* rhombohedral HgZnSeTe [R3m]: DFT (LDA) a 4.246 angstrom, unit-cell parameter c 21.14 angstrom
* (11-20) trigonal Al<sub>2</sub>PAs surface [P3m1], 5.9 Å film: DFT-r2SCAN IP 5.81 eV
* (11-20) hexagonal Ti<sub>2</sub>SeS surface [P-6m2], 9.8 Å film: vdW-DF-cx WF 3.59 eV
* Cu, film with its surfaces parallel to the (001) planes, about 7 Å thick, with Sn for the outermost Cu: r2SCAN+D3(BJ) average DOS within approximately ±0.2 eV of the Fermi level 0.276 states/eV per atom